## gaseous FeOF2, name: difluorooxoiron
ωB97M-V//ωB97X-D3(BJ) results
remark: spin-contaminated
contribution of oxygen 2p atomic orbitals to the molecular orbital that loses an electron on vertical ionization: 86 %
contribution of iron 3d atomic orbitals to the molecular orbital that loses an electron on vertical ionization: 9 %
contribution of fluorine 2p atomic orbitals to the molecular orbital that loses an electron on vertical ionization: 4 %
r.m.s. radius of the orbital that loses an electron on vertical ionisation: 1.0 angstrom

## gaseous In(OEt), name: ethoxoindium
ωB97M-V//ωB97X-D3(BJ) results
contribution of oxygen 2p atomic orbitals to the molecular orbital that loses an electron on vertical ionization: 51 %
contribution of indium 5s atomic orbitals to the molecular orbital that loses an electron on vertical ionization: 24 %
contribution of indium 5p atomic orbitals to the molecular orbital that loses an electron on vertical ionization: 10 %
contribution of carbon 2p atomic orbitals to the molecular orbital that loses an electron on vertical ionization: 8 %
r.m.s. radius of the orbital that loses an electron on vertical ionisation: 2.0 angstrom

## gaseous SiMe2(OMe)2, name: dimethoxydimethylsilane
ωB97M-V//ωB97X-D3(BJ) results
contribution of oxygen 2p atomic orbitals to the molecular orbital that loses an electron on vertical ionization: 48 %
contribution of carbon 2p atomic orbitals to the molecular orbital that loses an electron on vertical ionization: 33 %
contribution of hydrogen 1s atomic orbitals to the molecular orbital that loses an electron on vertical ionization: 10 %
r.m.s. radius of the orbital that loses an electron on vertical ionisation: 2.0 angstrom

## gaseous ZrO2, name: zirconium dioxide
ωB97M-V//ωB97X-D3(BJ) results
contribution of oxygen 2p atomic orbitals to the molecular orbital that loses an electron on vertical ionization: 97 %
r.m.s. radius of the orbital that loses an electron on vertical ionisation: 1.7 angstrom

## gaseous Si(OH)3(OMe), name: trihydroxy(methoxy)silane
ωB97M-V//ωB97X-D3(BJ) results
contribution of oxygen 2p atomic orbitals to the molecular orbital that loses an electron on vertical ionization: 77 %
contribution of hydrogen 1s atomic orbitals to the molecular orbital that loses an electron on vertical ionization: 13 %
contribution of carbon 2p atomic orbitals to the molecular orbital that loses an electron on vertical ionization: 7 %
r.m.s. radius of the orbital that loses an electron on vertical ionisation: 1.5 angstrom

## gaseous GeMe3(OCH2CF3), name: trimethyl(2,2,2-trifluoroethoxy)germane
ωB97M-V//ωB97X-D3(BJ) results
contribution of oxygen 2p atomic orbitals to the molecular orbital that loses an electron on vertical ionization: 48 %
contribution of carbon 2p atomic orbitals to the molecular orbital that loses an electron on vertical ionization: 35 %
contribution of hydrogen 1s atomic orbitals to the molecular orbital that loses an electron on vertical ionization: 6 %
r.m.s. radius of the orbital that loses an electron on vertical ionisation: 2.0 angstrom

## gaseous Si(OMe)3(OAc), name: (acetato)trimethoxysilane
ωB97M-V//ωB97X-D3(BJ) results
contribution of oxygen 2p atomic orbitals to the molecular orbital that loses an electron on vertical ionization: 86 %
contribution of carbon 2p atomic orbitals to the molecular orbital that loses an electron on vertical ionization: 9 %
r.m.s. radius of the orbital that loses an electron on vertical ionisation: 1.7 angstrom

## gaseous InCl2(OSiH3), name: dichloro(siloxo)indium
ωB97M-V//ωB97X-D3(BJ) results
contribution of oxygen 2p atomic orbitals to the molecular orbital that loses an electron on vertical ionization: 55 %
contribution of hydrogen 1s atomic orbitals to the molecular orbital that loses an electron on vertical ionization: 33 %
contribution of silicon 3p atomic orbitals to the molecular orbital that loses an electron on vertical ionization: 7 %
r.m.s. radius of the orbital that loses an electron on vertical ionisation: 1.7 angstrom

## gaseous MnOBr2, name: dibromooxomanganese
ωB97M-V//ωB97X-D3(BJ) results
remark: spin-contaminated
contribution of oxygen 2p atomic orbitals to the molecular orbital that loses an electron on vertical ionization: 67 %
contribution of manganese 3d atomic orbitals to the molecular orbital that loses an electron on vertical ionization: 25 %
contribution of bromine 4p atomic orbitals to the molecular orbital that loses an electron on vertical ionization: 7 %
r.m.s. radius of the orbital that loses an electron on vertical ionisation: 1.4 angstrom

## gaseous GaMe2(OMe), name: methoxodimethylgallium
ωB97M-V//ωB97X-D3(BJ) results
contribution of oxygen 2p atomic orbitals to the molecular orbital that loses an electron on vertical ionization: 63 %
contribution of carbon 2p atomic orbitals to the molecular orbital that loses an electron on vertical ionization: 18 %
contribution of hydrogen 1s atomic orbitals to the molecular orbital that loses an electron on vertical ionization: 12 %
r.m.s. radius of the orbital that loses an electron on vertical ionisation: 1.7 angstrom

## gaseous Cu(OiPr), name: isopropoxocopper
ωB97M-V//ωB97X-D3(BJ) results
contribution of oxygen 2p atomic orbitals to the molecular orbital that loses an electron on vertical ionization: 70 %
contribution of copper 3d atomic orbitals to the molecular orbital that loses an electron on vertical ionization: 12 %
contribution of carbon 2p atomic orbitals to the molecular orbital that loses an electron on vertical ionization: 11 %
r.m.s. radius of the orbital that loses an electron on vertical ionisation: 1.4 angstrom

## gaseous ZrF4(thf), name: tetrafluoro(tetrahydrofuran)zirconium
ωB97M-V//ωB97X-D3(BJ) results
contribution of oxygen 2p atomic orbitals to the molecular orbital that loses an electron on vertical ionization: 60 %
contribution of hydrogen 1s atomic orbitals to the molecular orbital that loses an electron on vertical ionization: 22 %
contribution of carbon 2p atomic orbitals to the molecular orbital that loses an electron on vertical ionization: 14 %
r.m.s. radius of the orbital that loses an electron on vertical ionisation: 1.5 angstrom